First-principles data

We ran r²SCAN on TiMnNiGa in F-43m and found that its states at the Fermi level is 1.06 per eV per atom.
When Sr2CeN2Cl2 in I4/mmm is calculated with r2SCAN shifted to the HSE06 gap, the refractive index at long wavelengths is 2.16, the electronic permittivity is 4.69, the refractive index at 589 nm is 2.28, the birefringence at long wavelengths is 0.326, the birefringence at 589 nm is 0.422 and the onset of direct absorption at 1 per μm is 3.02 eV.
When tetragonal SnMgLa₁₄ in P4/mmm is calculated with r²SCAN, the nearest neighbours (La–Sn) is 3.62 Å, the nearest neighbours (La–La) is 3.64 Å and the nearest neighbours (La–Mg) is 3.65 Å.
When orthorhombic Ba₅P₄ in Pnma is calculated with r2SCAN+rVV10, the shear modulus is 19.1 GPa, the Young's modulus is 49.0 GPa, the Poisson ratio is 0.28, the density is 4.64 g/cm³, the hydrostatic bulk modulus is 36.9 GPa and the universal anisotropy index is 0.49.